## 4H-SiC (P63mc), Na on Si's site, 4H polytype, quasi-cubic (k) Si site, charge -3, no free-carrier scattering, 1e20 defects/cm³
r2SCAN + T-matrix and Boltzmann transport results
remark: this method missed its lab check on dopants that give free carriers; the defect's scattering is probably a little low
300 K lattice thermal conductivity k⊥c: 236 W/mK
phonon thermal conductivity parallel to the c-axis at T = 300 K: 201 W/mK

## zinc-blende AlP (F-43m), Ge on Al's site, charge +1, no free-carrier scattering, 1e20 defects/cm³
PBEsol (partly with r2SCAN force constants) + T-matrix and Boltzmann transport results
remark: the same calculation in r2SCAN missed its lab check on dopants that give free carriers; the defect's scattering is probably a little low
κL (300 K, defect IFC perturbation only): 75.7 W/mK

## diamond (carbon), interstitial manganese atom, charge state +1, free-carrier scattering neglected, defect concentration 1 × 10²⁰ cm⁻³
PBEsol (partly with r2SCAN force constants) + T-matrix and Boltzmann transport results
remark: the same calculation in r2SCAN missed its lab check on dopants that give free carriers; from a small supercell, whose images affect the defect strongly; rough, as a distortion around the defect is nearly unstable
LTC at 300 K with the defect modelled as massless and altering only the interatomic force constants: 398 W/mK

## aluminum nitride, interstitial iron atom, q = +2, defect density 1×10²⁰ cm⁻³, without phonon-carrier scattering, orientational average
HSE06 (partly with r2SCAN force constants) + T-matrix and Boltzmann transport results
remark: the same calculation in r2SCAN missed its lab check on dopants that give free carriers; the defect's scattering is probably a little low
lattice thermal conductivity κL at 300 K for a boundary mean free path of 20 nm: 27.7 W/mK
lattice thermal conductivity κL at 300 K for a boundary mean free path of 100 nm: 58.2 W/mK
lattice thermal conductivity κL at 300 K for a boundary mean free path of 1000 nm: 104 W/mK

## α-Al2O3 (R-3c), P on O's site, neutral, 1 unpaired electron, 1e20 defects/cm³, averaged over directions
r2SCAN + T-matrix and Boltzmann transport results
remark: this method missed its lab check; leaves out scattering by the defect's spin or reorientation
lattice thermal conductivity κL at 300 K in the mass-only approximation for defect scattering: 38.4 W/mK
κL (300 K, defect IFC perturbation only): 29.9 W/mK

## gallium phosphide, cobalt dopant on a gallium site, charge state -1, 3 unpaired electrons, free-carrier scattering neglected, defect concentration 1 × 10²⁰ cm⁻³
PBEsol (partly with r2SCAN force constants) + T-matrix and Boltzmann transport results
remark: the same calculation in r2SCAN missed its lab check on dopants that give free carriers; the defect's scattering is probably a little low; leaves out scattering by the defect's spin or reorientation; the change in the bonds probably reaches beyond the atoms calculated
κL (300 K, defect IFC perturbation only): 80.6 W/mK

## wurtzite beryllium oxide (P6₃mc, No. 186), arsenic dopant on an oxygen site, charge state -1, free-carrier scattering neglected, defect concentration 1 × 10²⁰ cm⁻³
r2SCAN + T-matrix and Boltzmann transport results
remark: this method missed its lab check on dopants that give free carriers; the defect's scattering is probably a little low; the change in the bonds probably reaches beyond the atoms calculated
300 K lattice thermal conductivity k⊥c: 130 W/mK
phonon thermal conductivity parallel to the c-axis at T = 300 K: 140 W/mK

## silicon, substitutional silver, +1 charge state, excluding phonon scattering by free carriers
PBEsol (partly with r2SCAN force constants) + T-matrix and Boltzmann transport results
remark: the same calculation in r2SCAN missed its lab check on dopants that give free carriers; may not be converged in the phonon mesh; rough, as its electronic state depends on the k-points; the force constants are rough; sensitive to a small gap between the defect's levels
300 K lattice thermal conductivity at a defect density of 1E17 cm-3: 129 W/mK
kL (300 K, defect conc. 1e18 cm⁻³): 117 W/mK
lattice thermal conductivity κl (300 K, 1e19 defects/cm³): 82.4 W/mK
lattice heat conductivity for 1 × 10²⁰ defects per cubic centimetre at 300 K: 35.7 W/mK

## gallium nitride, cadmium dopant on a gallium site, q = -1, without phonon-carrier scattering, orientational average
PBEsol (partly with r2SCAN force constants) + T-matrix and Boltzmann transport results
remark: the same calculation in r2SCAN missed its lab check on dopants that give free carriers; the defect's scattering is probably a little low
300 K lattice thermal conductivity at a defect density of 1E17 cm-3: 224 W/mK
kL (300 K, defect conc. 1e18 cm⁻³): 220 W/mK
lattice thermal conductivity κl (300 K, 1e19 defects/cm³): 194 W/mK
lattice heat conductivity for 1 × 10²⁰ defects per cubic centimetre at 300 K: 118 W/mK
κph (T = 300 K, n_def = 1 × 10²¹ cm⁻³): 47.0 W/mK

## ZnInGaO4 (R3m), Be on In's site, ordered model, charge -1, Be relaxed off the site, no free-carrier scattering, 1e20 defects/cm³, averaged over directions
r2SCAN + T-matrix and Boltzmann transport results
remark: this method missed its lab check on dopants that give free carriers; the defect's scattering is probably a little low; the real, disordered material conducts heat much less well
κL (300 K, defect IFC perturbation only): 19.9 W/mK

## indium arsenide, zinc dopant on an indium site, charge state -1, free-carrier scattering neglected, defect concentration 1 × 10²⁰ cm⁻³
r2SCAN + T-matrix and Boltzmann transport results
remark: this method missed its lab check on dopants that give free carriers; the defect's scattering is probably a little low; the change in the bonds probably reaches beyond the atoms calculated; the host's gap nearly or wholly closes in this functional
lattice thermal conductivity κL at 300 K for a boundary mean free path of 20 nm: 3.11 W/mK
lattice thermal conductivity κL at 300 K for a boundary mean free path of 100 nm: 6.74 W/mK
lattice thermal conductivity κL at 300 K for a boundary mean free path of 1000 nm: 13.7 W/mK

## wurtzite ZnO (P63mc), Ca on Zn's site, neutral, averaged over directions
HSE06 (partly with r2SCAN force constants) + T-matrix and Boltzmann transport results
remark: the same calculation in r2SCAN missed its lab check
300 K lattice thermal conductivity at a defect density of 1E17 cm-3: 54.1 W/mK
kL (300 K, defect conc. 1e18 cm⁻³): 54.0 W/mK
lattice thermal conductivity κl (300 K, 1e19 defects/cm³): 52.6 W/mK
lattice heat conductivity for 1 × 10²⁰ defects per cubic centimetre at 300 K: 44.2 W/mK
κph (T = 300 K, n_def = 1 × 10²¹ cm⁻³): 23.6 W/mK

## gallium arsenide, sodium dopant on a gallium site, charge state -2, free-carrier scattering neglected, defect concentration 1 × 10²⁰ cm⁻³
HSE06 (partly with r2SCAN force constants) + T-matrix and Boltzmann transport results
remark: the same calculation in r2SCAN missed its lab check on dopants that give free carriers
lattice thermal conductivity κL at 300 K in the mass-only approximation for defect scattering: 39.8 W/mK